We ran r2SCAN molecular dynamics on one impact of a neutral 35 eV Ar atom on Mo(110), with half a layer of O in threefold hollows (2×1) (incident along the normal, aimed at a point 0.1 Å from the middle of the widest gap between the top atoms, on a line that passes 1.57 Å from Mo 0.1 Å below the top and 1.60 Å from Mo 0.1 Å below the top, slab at 0 K) (remark: one trajectory, not a mean) and found that its greatest depth of the Ar (below the host's highest atom, negative above it) is 0.66 Å, its closest approach of the projectile to any Mo atom is 1.75 Å, its closest approach of the projectile to any O atom is 2.65 Å, its greatest recoil energy of any of the slab's Mo atoms is 5.69 eV and its greatest recoil energy of any of the slab's O atoms is 0.55 eV.
When the dissociation of adsorbed WOF4 into adsorbed WOF3 and F on I-covered, Si-terminated tetragonal WSi2(112) (5.6 I nm⁻²) (in-plane cell area 1.24 nm²) is calculated with optB88-vdW//rev-vdW-DF2 (remark: the same calculation in rev-vdW-DF2 missed its lab check on clean surfaces' barriers; the layer has a lower arrangement that the search missed; the surface itself rearranges; the layer rearranges into a higher form than its reference, and a lower one may exist; may include a further rebuilding of the surface; it binds differently on the clean surface; the clean surface's value is doubtful), the energy of the transition state less that on the clean surface, both relative to the gas is 1.11 eV.
We ran RPBE on a single Ti adatom on Ni(100) (remark: the same calculation in r2SCAN+rVV10 missed its lab check on barriers) and found that its hopping diffusion barrier in the easiest direction is 0.607 eV and its barrier for exchange with a surface atom is 0.936 eV.
When a P–Ga defect pair (P_Si–Ga_Si) in alpha-quartz SiO2 [P3_221] (charge +1, spin 1/2, about C1 symmetry, nucleus: P with 4 O at 1.50 to 1.54 Å, part of the defect, 4.32 Å from the atom with the most spin) is calculated with r2SCAN on HSE06 geometries (remark: HSE06, which gave the structure, may spread the hole too far; the isotropic part lacks core polarization), the isotropic ³¹P hyperfine coupling a is -1.96 MHz and the axial ³¹P hyperfine coupling b (A∥ = a + 2b) is 0.21 MHz.
When an extra Ru atom in amorphous GeO2 (charge 0, mean over cells' lowest sites) is calculated with HSE06 on r2SCAN geometries (remark: not checked against measurements; a learned potential made the glass), the solution energy (against a free Ru atom) is -2.78 eV.
We ran rev-vdW-DF2 on an ordered monolayer of the thiol C10H5F17S (R-SH → RS* + ½ H2, R = 1H,1H,2H,2H-perfluorodecyl) on bare CoSi2(111), ending in a Si-Co-Si trilayer (packing density 3.28 molecules/nm², 2 per supercell) (remark: this kind of calculation missed its lab check; such tilts were far too large) and found that its mean tilt of the tails from the surface normal is 34 degrees.
When the reaction Ir(CH2CHCH2)3* → Ir(CH2CHCH2)2(CH2CHCH)* + H* on Ir(111) precovered with 7.4 O per nm² (1.61 nm² cell) is calculated with rev-vdW-DF2 (remark: the barrier may be too low, as DFT didn't follow the whole path), the C-H distance in the transition state (breaking bond) is 1.44 Å, the magnitude of the transition state's imaginary frequency (rigid slab) is 464 cm-1, the net Bader charge on the adsorbate in the transition state is 0.50 e and the zero-point correction to the forward barrier is -0.17 eV.
When a vacancy–N defect pair (Vac_O–N_O) in monoclinic HfO2 [P2_1/c] (3-fold Hf-coordinated O site (mean distance 2.08 Å) and 3-fold Hf-coordinated O site (mean distance 2.08 Å), total magnetic moment 1 μB for q = +2 and 0 μB for q = +1, metastable configuration for q = +1) is calculated with HSE06 hybrid DFT (remark: one charge is never the lowest (negative U); the host also self-traps holes; such barriers missed their lab check, and real ones can be far lower), the classical capture barrier from the configuration-coordinate curves (hole capture at charge +1) is 0.11 eV and the Marcus capture barrier (hole capture at charge +1) is 0.09 eV.